| Compound | Case | Theory | Remark | Thermodynamic threshold (T = 0 K) [eV] |
|---|---|---|---|---|
| gas-phase ion-pair formation e⁻ + GeH2(vinyl) → GeH2⁻ + C2H3⁺ + e⁻ | - | B2GP-PLYP-D3(BJ)//ωB97X-D3(BJ) | not checked against measurements | 10.16 |
| VCl + O⁻ channel of DEA to gaseous VOCl | - | PBE0-D3(BJ)//ωB97X-D3(BJ) | not checked against measurements | 4.84 |
| neutral loss of NH₂ on electron ionization of gaseous AlH(NH₂)₂ (products: AlH(NH₂)⁺ + NH₂ + 2 e⁻) | - | ωB97M-V//ωB97X-D3(BJ) | not checked against measurements | 11.39 |
| gas-phase dissociative ionization e⁻ + Hf(NMe2)(OEt) → Hf(NMe2)⁺ + OEt + 2 e⁻ | - | ωB97M-V//ωB97X-D3(BJ) | not checked against measurements; a structure keeps a stray imaginary mode | 10.97 |
| gas-phase DEA reaction AgCl(N₂) + e⁻ → Ag(N₂)⁻ + Cl | - | CCSD(T)//ωB97X-D3(BJ) | not checked against measurements | 2.36 |
| dipolar dissociation (DD) channel e⁻ + MoO₂Cl → O⁻ + [MoOCl]⁺ + e⁻ (gas phase) | - | r²SCAN-D4//ωB97X-D3(BJ) | not checked against measurements | 13.35 |
| ScBr(NH₂) + Br⁻ channel of DEA to gaseous ScBr₂(NH₂) | - | CCSD(T)//ωB97X-D3(BJ) | not checked against measurements | 1.50 |
| gas-phase ion-pair formation e⁻ + APTES → Si(OEt)3⁻ + NH2CH2CH2CH2⁺ (rearranged) + e⁻ | parent molecule: (3-aminopropyl)triethoxysilane | ωB97M-V//ωB97X-D3(BJ) | not checked against measurements | 8.27 |